Computed values

| Crystal | Space group | Functional | ΔH_f [eV atom⁻¹] |
|---|---|---|---|
| Mn₂B₃ | No. 63 | DFT (r2SCAN) | -0.4 |
| Sc₃NiSi₂ | No. 62 | DFT (r2SCAN) | -0.8 |
| Pd₄GeSb | No. 62 | r²SCAN+rVV10 | -0.5 |
| Sr₄Bi₃ | No. 220 | DFT (r2SCAN) | -1.1 |